Calculated properties

At the HSE06-D3(BJ)//r²SCAN+rVV10 with a ωB97M-V cluster correction level, the etch step (*O)3SiF + SF4(g) → (*O)2SiF2 + *OSF3 (SF4 breaking the Si-O back bond) on hydroxylated (101) face of α-cristobalite (SiO₂) bearing 4.9 Q³ silanols per nm² (in-plane cell area of 1.63 nm²) (remark: not checked against measurements) shows a reactant adsorption energy (negative if bound) of -0.52 eV and an energy change on forming the product from the separated reactants of 0.59 eV.
According to HSE06-D3(BJ)//r²SCAN+rVV10, the etch step F2(g) → F (on a further Si and a further Si) + F (on the site's own Si), with the surface's Si-Si parted (the first reaction of F2 near the Si-Si back bond of (*Ge)(*Si)SiF2; once the site has reacted with 1 F2; Ge in place of one of the site's Si neighbours) on Si(100)-2×1 with the dangling bond of every dimer atom saturated by one F (in-plane cell area of 1.18 nm²) (remark: not checked against measurements) has a reactant adsorption energy (negative if bound) of -0.04 eV and an energy change on forming the product from the separated reactants of -5.73 eV.
At the RPBE//r²SCAN+rVV10 level, the reaction PH3(g) → PH2* + H* (dissociative adsorption; PH2 goes to the Si atom and H to the Ge atom) at the two atoms of one dimer (bare Si and bare Ge) on clean Si(001)-2×1 (2.36 nm² cell) (remark: not checked against measurements) shows an adsorption energy before reaction (negative if bound) of -0.75 eV and an E(product) − E(separated reactants) of -1.24 eV.
According to rev-vdW-DF2//r²SCAN+rVV10, the reaction H(g) + Cl* → HCl(g) (abstraction by a radical) at a surface Ge atom on Ge(110)-Cl surface (surface supercell of 1.36 nm²) (remark: not checked against measurements; includes the strain of a crowded layer) has an adsorption energy before reaction (negative if bound) of -0.18 eV, a net reaction energy including product desorption, from separated reactants to separated products of -1.77 eV, a reaction energy to the adsorbed product state, referenced to the separated reactants, before desorption of -2.07 eV and a desorption energy of the gaseous product of 0.30 eV.
According to RPBE//r²SCAN+rVV10, the reaction O-H* + AlMe2Cl → O-AlMeCl* + CH4 (first ligand exchange) on hydroxylated (001) surface of monoclinic ZrO₂, bearing 7.5 bridging OH groups per square nanometre (surface supercell of 1.07 nm²) (remark: not checked against measurements) has an adsorption energy before reaction (negative if bound) of -0.69 eV, a net reaction energy including product desorption, from separated reactants to separated products of -1.50 eV, a ΔE_rxn from the separated reactants to the separated products, at the most favourable site found of -2.64 eV, a reaction energy to the adsorbed product state, referenced to the separated reactants, before desorption of -1.35 eV and a desorption energy of the gaseous product of -0.15 eV.
According to rev-vdW-DF2//r²SCAN+rVV10, the reaction Si2H6 → SiH3* + SiH3* (dissociative adsorption) on clean TiN(100) (surface supercell of 1.16 nm²) (remark: not checked against measurements) has an adsorption energy before reaction (negative if bound) of -0.77 eV and an E(product) − E(separated reactants) of -0.77 eV.
At the HSE06-D3(BJ)//r²SCAN+rVV10 level, the etch step (*N)2SiF2 + H2(g) → (*N)SiHF2 + *NH (H2 breaking the Si-N back bond; once the site has reacted with 1 HF; the site also has a dative bond to *NH2) on β-Si₃N₄(0001) with 6.0 × 10^14 cm⁻² NH₂ and 6.0 × 10^14 cm⁻² NH (cell area 1.50 nm²) (remark: not checked against measurements) shows an adsorption energy before reaction (negative if bound) of -0.10 eV.